First-principles data

r2SCAN+D3(BJ) run on hexagonal ReS₂Te₂W in P6̄m2 finished: density of states within about 0.2 eV of the Fermi energy = 0.273 states/eV per atom
PBE run on corundum-type Cr₂O₃, +1% isotropic strain within the (112̄0) plane finished: magnetic moment per atom = 0.00 μB/atom
PBEsol run on FePtNi2 in Pmmm, +1.6% biaxial strain in the (001) plane, other dimensions held finished: magnetic moment per atom = 1.09 μB/atom
PBEsol run on tetragonal MnFePdNi intermetallic in P4mm finished: density of states within about 0.2 eV of the Fermi energy = 0.729 states/eV per atom, ⟨v_F⟩ = 3.463 10⁵ m/s, spin polarization near E_F = -49.95 %, highest spin moment of any atom = 3.452 Bohr magnetons
r2SCAN run on monoclinic CdGeO₅V in C2/c finished: computed band gap on the k-point mesh, which may exceed the true gap (0 if below 0.1 eV) = 0.29 eV
LDA run on Si2CGe in P3m1, -1.2% uniaxial strain along [0001] (remark: without LO-TO splitting) finished: top zone-centre optical mode = 739 cm^-1
EAM (force field) run on tetragonal Ti₂CoCu intermetallic in P4/mmm (remark: without LO-TO splitting) finished: top zone-centre optical mode = 268 cm^-1
PBEsol run on monoclinic hafnium tantalum niobium nitride (HfTaNb₂N₄) in P2/m, under an applied pressure of 10 GPa finished: computed VBM–CBM gap = 0.00 eV
r2SCAN run on monoclinic C₂N₂Nb₃V in Cm, ε_[001] = +2%, uniaxial finished: density of states within about 0.2 eV of the Fermi energy = 0.523 states/eV per atom
revPBE run on orthorhombic AlGaNSb in Pmm2 finished: DOS at the Fermi level = 0.323 states/eV per atom, ⟨v_F⟩ = 7.652 10⁵ m/s
LAK run on rhombohedral titanium vanadium carbide (TiVC₂) in R3̄m finished: density of states within about 0.2 eV of the Fermi energy = 0.395 states/eV per atom, ⟨v_F⟩ = 4.449 10⁵ m/s
PBEsol run on Ca3F2Br4 in I4/mmm finished: computed VBM–CBM gap = 4.07 eV